* bare (100) face of TiN, C atom (bonded to 2 H, N and C; one of 2 alike) of intact adsorbed trimethyl(pyrrolidino)silane, coverage 0.86 per nm²: r2SCAN ΔSCF on r2SCAN+rVV10 geometries (remark: not checked against measurements) initial-state part of the C 1s shift (relative to C bonded to 2 H, N and C in gaseous SiMe3(NC4H8), after adding the adsorbate-free surface's work function) 0.83 eV
* Ru(0001), with a quarter layer of O in hcp hollows (2×2), C atom (in C8H13Pt; bonded to 3 H and C) of the adsorbed product of the step Pt(MeCp)Me3 → Pt(MeCp)Me2* + Me*, coverage 0.99 per nm²: r2SCAN ΔSCF on r2SCAN+rVV10 geometries (remark: not checked against measurements; the product may have lower forms) initial-state part of the C 1s shift (relative to C bonded to 3 H and C in gaseous Pt(MeCp)Me3, after adding the adsorbate-free surface's work function) 1.48 eV
* clean CoSi2(111) surface with Si–Co–Si trilayer termination, C atom (bonded to N and 3 C; C-N 1.49 Å, C-C 1.53 Å) of intact adsorbed SiH2(NHtBu)2, coverage 0.91 per nm²: r2SCAN ΔSCF on r2SCAN+rVV10 geometries (remark: not checked against measurements; at best metastable, as a reacted form is lower) initial-state part of the C 1s shift (relative to C bonded to N and 3 C in gaseous SiH2(NHtBu)2, after adding the adsorbate-free surface's work function) 1.44 eV
* bare (110) face of NiAl, C atom (bonded to 2 H, O and C) of intact adsorbed EtOH, coverage 1.08 per nm²: r2SCAN ΔSCF on r2SCAN+rVV10 geometries (remark: not checked against measurements) initial-state part of the C 1s shift (relative to C bonded to 2 H, O and C in gaseous EtOH, after adding the adsorbate-free surface's work function) 1.82 eV
* corundum (Al2O3), nearest-neighbor C_Al–Si_Al pair, charge +2, atom: C with 3 O at 1.30 Å, part of the defect: r2SCAN ΔSCF (remark: such values missed their lab check) initial-state C 1s binding-energy shift with respect to the C_Al defect with charge +1 0.32 eV
* bare (001) surface of C54-TiSi2, C atom (bonded to 3 H and Si; one of 3 alike) of intact adsorbed SiMe3(NMe2), coverage 0.64 per nm²: r2SCAN ΔSCF on r2SCAN+rVV10 geometries (remark: not checked against measurements; the thin slab distorts; the surface is metastable, as it has a lower form; a bond of the surface opens) ΔBE_initial(C 1s) vs. C bonded to 3 H and Si in Me3SiNMe2(g), with Φ of the adsorbate-free surface added 0.92 eV
* bare Rh(111), C atom (bonded to H, 2 C and Zr; one of 5 alike) of intact adsorbed ZrCp(NMe2)3, coverage 1.01 per nm²: r2SCAN ΔSCF on r2SCAN+rVV10 geometries (remark: not checked against measurements) initial-state part of the C 1s shift (relative to C bonded to H, 2 C and Zr in gaseous ZrCp(NMe2)3, after adding the adsorbate-free surface's work function) 1.87 eV
* Mo(110), with half a layer of O in threefold hollows (2×1), C atom (in C6H15O3Si; bonded to 2 H, O and C; one of 3 alike) of reacted Si(OEt)4 (split into C6H15O3Si (on Mo and O) and C2H5O (on Mo)), coverage 0.89 per nm²: r2SCAN ΔSCF on r2SCAN+rVV10 geometries (remark: not checked against measurements; other products may be lower) initial-state part of the C 1s shift (relative to C bonded to 2 H, O and C in gaseous Si(OEt)4, after adding the adsorbate-free surface's work function) 1.40 eV
* amorphous HfO2 surface at a coverage of 6.7 OH per nm², C atom (bonded to 2 O and C) of intact adsorbed tBuCOOH, coverage 0.84 per nm²: r2SCAN ΔSCF on r2SCAN+rVV10 geometries (remark: not checked against measurements; one small patch, and a learned potential made the glass; at best metastable, as a reacted form is lower) initial-state part of the C 1s shift (relative to C bonded to 2 O and C in gaseous tBuCOOH) 0.65 eV
* clean Co(0001) surface, C atom (in C10H9Ru; bonded to H, 2 C and Ru; one of 9 alike) of reacted RuCp2 (split into C10H9Ru (on Co) and H (on Co)), coverage 1.19 per nm²: r2SCAN ΔSCF on r2SCAN+rVV10 geometries (remark: not checked against measurements; other products may be lower) initial-state part of the C 1s shift (relative to C bonded to H, 2 C and Ru in gaseous RuCp2, after adding the adsorbate-free surface's work function) 1.65 eV
* amorphous SiO2 surface with Si-CH3 species at an areal density of 4.1 nm⁻², C atom (in a molecule with no bond to the surface; bonded to 2 O and C) of intact adsorbed CF3COOH, coverage 0.69 per nm²: r2SCAN ΔSCF on r2SCAN+rVV10 geometries (remark: not checked against measurements; one small patch, and a learned potential made the glass) C 1s chemical shift in the initial-state approximation, referenced to carbon bonded to 2 O and one C in the free CF3COOH molecule -0.59 eV
* bare NiSi(010), in the setting Pnma, whose b is the shortest axis, C atom (bonded to 3 H and C) of intact adsorbed Pt(MeCp)Me3, coverage 0.89 per nm²: r2SCAN ΔSCF on r2SCAN+rVV10 geometries (remark: not checked against measurements; the thin slab distorts; the surface is metastable, as it has a lower form; partly dissociated, with a bond stretched by over 18%; at best metastable, as a reacted form is lower) initial-state part of the C 1s shift (relative to C bonded to 3 H and C in gaseous Pt(MeCp)Me3, after adding the adsorbate-free surface's work function) 0.56 eV
* β-Ga2O3 (space group C2/m), nearest-neighbor C_O–F_O pair, charge +1, on the O site with 3 Ga at 1.84 to 1.94 Å, atom: C with 1 O at 1.62 Å and 3 Ga at 1.93 to 1.95 Å, part of the defect: r2SCAN ΔSCF (remark: such values missed their lab check) C 1s initial-state CLS vs. C_i (q = +4) -6.91 eV
* clean Al(111) surface, C atom (bonded to 3 H and C) of intact adsorbed EtSH, coverage 0.91 per nm²: r2SCAN ΔSCF on r2SCAN+rVV10 geometries (remark: not checked against measurements) initial-state part of the C 1s shift (relative to C bonded to 3 H and C in gaseous EtSH, after adding the adsorbate-free surface's work function) 0.85 eV
* SiO2/4H-SiC(11-20) stack, C atom (bonded to 4 Si at 1.82 to 1.88 Å; 1.8 Å from the defect's centre; 2.3 Å into the 4H-SiC from the interface) at a Si dangling bond (backed by three C) (charge 0; spin moment 1 μB; 0.8 Å into the 4H-SiC from the interface) in a stack: PBEsol ΔSCF on HSE06 geometries (remark: atoms' shifts narrowly missed their lab check; one small model of the interface) C 1s binding energy shift due to initial-state effects, relative to the line averaged over the 4H-SiC interior before the defect is introduced -0.21 eV, C 1s binding energy shift due to final-state effects, relative to the average inside the 4H-SiC with the defect absent 0.08 eV
* bare Si(100), with buckled dimers (p(2×2)), C atom (bonded to 3 F and C) of intact adsorbed CF3COOH, coverage 0.85 per nm²: r2SCAN ΔSCF on r2SCAN+rVV10 geometries (remark: not checked against measurements; at best metastable, as a reacted form is lower) C 1s chemical shift in the initial-state approximation, referenced to carbon bonded to 3 F and one C in the free CF3COOH molecule -0.47 eV
* uncovered, distorted (100) face of TaN in its cubic phase, C atom (bonded to 3 H and N; one of 2 alike) of intact adsorbed SiMe3(NMe2), coverage 0.65 per nm²: r2SCAN ΔSCF on r2SCAN+rVV10 geometries (remark: not checked against measurements; the thin slab distorts; the surface is metastable, as it has a lower form; the slab is probably too thin, so it may be 0.4 eV off; at best metastable, as a reacted form is lower) ΔBE_initial(C 1s) vs. C bonded to 3 H and N in Me3SiNMe2(g), with Φ of the adsorbate-free surface added 1.36 eV
* amorphous Si3N4 with 4.3 NH2 and 4.3 NH per nm², C atom (bonded to H and 2 C; one of 3 alike) of intact adsorbed pyridine, coverage 0.86 per nm²: r2SCAN ΔSCF on r2SCAN+rVV10 geometries (remark: not checked against measurements; one small patch, and a learned potential made the glass; the surface is metastable, as it has a lower form) initial-state part of the C 1s shift (relative to C bonded to H and 2 C in gaseous pyridine, 1.39 and 1.39 Å from its heavy neighbours) 0.42 eV
* clean W(110) surface, C atom (in C8H10O2Ru; bonded to 3 C and Ru; one of 2 alike) of the adsorbed product of the step Ru(dmbd)(CO)3 → Ru(dmbd)(CO)2* + CO* (dmbd = 2,3-dimethylbutadiene), coverage 0.88 per nm²: r2SCAN ΔSCF on r2SCAN+rVV10 geometries (remark: not checked against measurements; the product may have lower forms) initial-state part of the C 1s shift (relative to C bonded to 3 C and Ru in gaseous Ru(dmbd)(CO)3, after adding the adsorbate-free surface's work function) 0.40 eV
* bare Si0.5Ge0.5(100), with buckled dimers (p(2×2)), C atom (bonded to 3 H and O) of intact adsorbed MeOH, coverage 0.82 per nm²: r2SCAN ΔSCF on r2SCAN+rVV10 geometries (remark: not checked against measurements; one random arrangement of the alloy) initial-state part of the C 1s shift (relative to C bonded to 3 H and O in gaseous MeOH) 2.03 eV
* clean Ir(111) surface, C atom (in C6H14NSi; bonded to H, N and 2 C; one of 2 alike) of reacted SiH3(NiPr2) (split into C6H14NSi (on Ir) and 3 × H (on Ir)), coverage 0.98 per nm²: r2SCAN ΔSCF on r2SCAN+rVV10 geometries (remark: not checked against measurements; other products may be lower) initial-state part of the C 1s shift (relative to C bonded to H, N and 2 C in gaseous SiH3(NiPr2), after adding the adsorbate-free surface's work function) 1.46 eV
* clean Cu(111) surface, C atom (bonded to H, C and N; one of 2 alike) of intact adsorbed 1,3-dimethylimidazol-2-ylidene, coverage 1.14 per nm²: r2SCAN ΔSCF on r2SCAN+rVV10 geometries (remark: not checked against measurements) initial-state part of the C 1s shift (relative to C bonded to H, C and N in gaseous IMe, after adding the adsorbate-free surface's work function) 2.12 eV
* bare (110) face of RuAl, C atom (in C8H10O2Ru; bonded to 2 H, C and Ru; one of 2 alike) of reacted tricarbonyl(2,3-dimethylbutadiene)ruthenium (split into C8H10O2Ru (on Al and Ru) and CO (on Ru)), coverage 1.00 per nm²: r2SCAN ΔSCF on r2SCAN+rVV10 geometries (remark: not checked against measurements; other products may be lower) initial-state part of the C 1s shift (relative to C bonded to 2 H, C and Ru in gaseous Ru(dmbd)(CO)3, after adding the adsorbate-free surface's work function) 0.34 eV
* clean Ge(100)-p(2×2) with buckled dimers, C atom (bonded to 2 O and C) of intact adsorbed acetic acid, coverage 0.78 per nm²: r2SCAN ΔSCF on r2SCAN+rVV10 geometries (remark: not checked against measurements) C 1s chemical shift in the initial-state approximation, referenced to carbon bonded to 2 O and one C in the free AcOH molecule 1.98 eV